DFT results

r2SCAN run on cubic PdAu7 intermetallic (Fm-3m), substitutional platinum impurity at the palladium site, 1 out of 4 finished: mean density of states in a window of roughly ±0.4 eV centred on EF = 0.264 states/eV per atom
MS1 run on InGaAl2P4 (Pmm2), neutral In-on-Al antisite, 64-atom cell, from the pure elements (remark: doubtful: it includes the strain energy of another functional's geometry) finished: energy of formation = 1.23 eV
LDA run on CrAs2 (Pnn2) finished: theoretical HOMO-LUMO energy gap ΔEHL = 0.000 eV
r2SCAN run on monoclinic lead cadmium selenide PbCd2Se3 (C2/c) (remark: doubtful: the gap is so narrow that the bands may be inverted) finished: effective mass of electrons = 0.22 m₀